DFT results

Calculations on Sc₃SeS₂ (Fddd, orthorhombic) with DFT (r2SCAN) yield a net moment of 0.00 μB/atom.
With r²SCAN+rVV10, we obtain for RbTlCdTe₃ (Cc, monoclinic) an energy of formation of -0.60 eV/atom.
Calculations on Cs₃RbPb₂Ge₂ (C2, monoclinic) (temperature: 300) with r²SCAN+rVV10 yield a lattice thermal conductivity in its best direction at 300 K by the Boltzmann equation in r2SCAN of 0.20 W/(m K), a mean lattice thermal conductivity with one isotope of each element at 300 K by the Boltzmann equation in r2SCAN of 0.18 W/(m K), a share of the heat-carrying phonons' scattering that is by four-phonon collisions at 300 K by the Boltzmann equation in r2SCAN of 18.8 %, a free path beyond which half of the heat is carried at 300 K by the Boltzmann equation in r2SCAN of 8.3 nm, a lattice thermal conductivity along a at 300 K by the Boltzmann equation in r2SCAN of 0.17 W/(m K) and a lattice thermal conductivity along b at 300 K by the Boltzmann equation in r2SCAN of 0.18 W/(m K).
With DFT (r2SCAN), we obtain for FeAl₃ (P4₂/mnm, tetragonal) a net moment of 0.00 μB/atom.
Calculations on TiTaO₄ (P4̄2₁m, tetragonal) with r²SCAN+U yield a theoretical least direct gap of 1.31 eV.
Calculations on Ni₃H₂Se (P4/nmm, tetragonal) with DFT-PBEsol yield an energy of formation of -0.19 eV/atom.
Calculations on TiV₂B₄ (Immm, orthorhombic) with DFT (r2SCAN) yield a phonon-limited resistivity at 300 K of 11.0 μΩ cm.
With r²SCAN+rVV10, we obtain for PaC (Fm-3m) a bulk modulus of 182 GPa.
Calculations on MgCdSi₂As₄ (102) (I4̄, tetragonal) with DFT (r2SCAN) yield a surface energy of 0.71 J/m2.
Calculations on CdSn2I6 (R-3) (carriers: holes) with hybrid DFT (HSE06) yield a hole mass in HSE06, in the lightest direction of 1.03 mₑ, a hole mass in HSE06, in the heaviest direction of 2.14 mₑ, an assured density-of-states mass of the holes in HSE06 of 4.64 mₑ, a complexity factor of the holes in HSE06 of 7.2, an assured complexity factor of the holes in HSE06 of 7.2 and a least vertical distance from the holes' band to the next, near its edge, in HSE06 of 0.18 eV.
Calculations on B2 VMn (no spin) with DFT (r2SCAN) yield an energy of formation of -0.14 eV/atom.
Calculations on SrLaFe9Pt3InSb36 (P3) with DFT (r2SCAN) yield a bulk modulus of 95 GPa.